Simulation summary

crystal  system  functional  result
AlH3(N(CH3)3) adsorbed on Al-terminated θ-CuAl2(001) precovered with 1.1 iPr-amd per nm²  1.83 nm² cell, iPr-amd: N,N'-diisopropylacetamidinate  rev-vdW-DF2  minimum adsorbate–surface Al–Cu distance 2.58 Å; shortest bond between an Al atom of the adsorbate and an Al atom of the surface 2.66 Å; minimum adsorbate–surface H–Al distance 1.75 Å; r(Al–N) within the adsorbate 2.15 Å; r(C–N) within the adsorbate 1.48 Å; longest Al-H bond length in the adsorbate 1.81 Å
AlH2Cl adsorbed on Al/Cu-terminated η2-CuAl(001) (axes b < c < a)  -  rev-vdW-DF2  minimum adsorbate–surface Al–Cu distance 2.58 Å; shortest bond between an Al atom of the adsorbate and an Al atom of the surface 2.71 Å; minimum adsorbate–surface H–Al distance 1.72 Å; r(Al–Cl) within the adsorbate 2.13 Å; longest Al-H bond length in the adsorbate 1.76 Å